formula; space group; theory; unscreened free-carrier plasma energy ħω_p [eV]; smallest principal value of unscreened ħω_p [eV]; localized surface plasmon resonance quality factor −ε1/ε2 at 633 nm; solar absorptance at zero transmittance [%]; light transmittance τv of a 10 nm layer [%]; mean interband ε″ (800–2500 nm)
Pd3Bi; Pmma; r²SCAN; 3.52; 3.06; 0.31; 36; 23; 52